Cu2InO4Sc (P-3m1), N_O defect, site 2d at 1/3 2/3 0.41
functional: DFT-HSE06
remark: further charges may be stable
(0/-) CTL above the VBM: 0.43 eV
(0/-) CTL below the CBM: 1.68 eV

monoclinic gallium sesquioxide, V_Ga-Ge_Ga
functional: DFT-HSE06
remark: the host may rearrange around Ge_Ga–v_Ga(+1)
(+/0) CTL above the VBM: 0.66 eV
(+/0) CTL below the CBM: 3.52 eV

layered perovskite distrontium titanate, N_O defect, site 4c at 0 0.5 0
functional: DFT-HSE06
remark: further charges may be stable
(3+/2+) CTL above the VBM: 1.11 eV
(3+/2+) CTL below the CBM: 2.41 eV
(2+/+) CTL above the VBM: 1.56 eV
(2+/+) CTL below the CBM: 1.96 eV
(+/-) CTL above the VBM: 1.60 eV
(+/-) CTL below the CBM: 1.92 eV

tetragonal double perovskite GaO6SbSr2, W_Sb defect
functional: DFT-HSE06
(+/0) CTL above the VBM: 3.22 eV
(+/0) CTL below the CBM: 0.01 eV

chalcopyrite CdSiAs2 (I-42d), Li on Cd's site
functional: DD-RSH-CAM
(0/-) CTL above the VBM: 0.02 eV
(0/-) CTL below the CBM: 1.49 eV

Cd2GeP4Si (I-4), Li_Cd defect, site 2c at 0 0.5 0.25
functional: r2SCAN with HSE06 band edges
(0/-) CTL above the VBM: 0.03 eV
(0/-) CTL below the CBM: 2.05 eV

Mg2Si (dimagnesium silicide) (Fm-3m), Sc_Mg defect
functional: DFT-HSE06
remark: further charges may be stable
(+/0) CTL above the VBM: 0.56 eV
(+/0) CTL below the CBM: 0.00 eV

perovskite lanthanum scandium oxide, V_La defect
functional: r2SCAN with HSE06 band edges
(2-/3-) CTL above the VBM: 1.32 eV
(2-/3-) CTL below the CBM: 4.53 eV

SbSiTe3 (R-3), F on Te's site
functional: r2SCAN+rVV10 with HSE06 band edges
(+/0) CTL above the VBM: 0.48 eV
(+/0) CTL below the CBM: 0.44 eV

Ag2AlInO4 (P-3m1), Mg_In defect
functional: r2SCAN with HSE06 band edges
(0/-) CTL above the VBM: 0.18 eV
(0/-) CTL below the CBM: 1.86 eV

ZnTe (zinc telluride), F_Te defect
functional: r2SCAN+rVV10 with HSE06 band edges
(+/-) CTL above the VBM: 1.27 eV
(+/-) CTL below the CBM: 1.05 eV

Cd2TeSe (I-42d), Te vacancy
functional: DFT-HSE06
remark: further charges may be stable
(2+/0) CTL above the VBM: 1.12 eV
(2+/0) CTL below the CBM: 0.35 eV